SrPdIn4 (space group Cmcm, orthorhombic) | r2SCAN | vibrational Helmholtz free energy at 50 K: 17 meV/atom | vibrational Helmholtz free energy at 100 K: 9 meV/atom | vibrational Helmholtz free energy at 200 K: -21 meV/atom | vibrational Helmholtz free energy at 298 K: -63 meV/atom | vibrational Helmholtz free energy at 600 K: -236 meV/atom | vibrational Helmholtz free energy at 1000 K: -526 meV/atom
BiBO3 (space group P21/c, monoclinic), electron transport | r2SCAN + SOC | Seebeck coefficient α for a doping density of 1e+18/cm³ at 600 K: -795 uV/K | Seebeck coefficient α for a doping density of 1e+19/cm³ at 600 K: -596 uV/K | Seebeck coefficient α for a doping density of 1e+20/cm³ at 600 K: -398 uV/K | Seebeck coefficient α for a doping density of 1e+21/cm³ at 600 K: -201 uV/K
BaIn2Se2S2 (space group Cccm, orthorhombic), electron transport | r2SCAN + SOC | Seebeck coefficient α for a doping density of 1e+18/cm³ at 900 K: -626 uV/K | Seebeck coefficient α for a doping density of 1e+19/cm³ at 900 K: -430 uV/K | Seebeck coefficient α for a doping density of 1e+20/cm³ at 900 K: -246 uV/K | Seebeck coefficient α for a doping density of 1e+21/cm³ at 900 K: -94 uV/K
alpha-Sr3(PO4)2 (space group R-3m, rhombohedral), free holes | r2SCAN + SOC | peak thermoelectric power factor per relaxation time at 300 K: 14 ×10¹⁰ W/(m K² s) | peak thermoelectric power factor per relaxation time at 600 K: 25 ×10¹⁰ W/(m K² s) | peak thermoelectric power factor per relaxation time at 900 K: 27 ×10¹⁰ W/(m K² s)